Simulation summary

[PBE] ZrTiO4 [P21/m], at 2.5 GPa: volume = 10.9 Å³/atom
[PBEsol] tetragonal Ba2HfNbO6 [P4/mmm]: volume = 14.0 Å³/atom